DFT results

## Si2CGe (R3m)
GFN1-xTB (tight binding) results
remark: doubtful: it relaxed to a cell whose proportions differ from the given one's by over 8%
density of electronic states g(E) within roughly 0.4 eV on either side of the Fermi level: 0.115 states/eV per atom